First-principles data

Ce2Zn17 (R-3m) | DFT (r2SCAN) | n(Ce 5d) per atom summed over filled states: 3.4 | occupied Ce 5d band centre relative to E_F: -2.08 eV | n(Ce 4f) per atom summed over filled states: 1.1 | occupied Ce 4f band centre relative to E_F: -0.30 eV | n(Zn 3d) per atom summed over filled states: 10 | occupied Zn 3d band centre relative to E_F: -7.65 eV
BeCu4Hf (R3m, #160) | DFT (r2SCAN) | n(Hf 5d) per atom summed over filled states: 3.2 | occupied Hf 5d band centre relative to E_F: -3.16 eV | n(Cu 3d) per atom summed over filled states: 9.7 | occupied Cu 3d band centre relative to E_F: -3.75 eV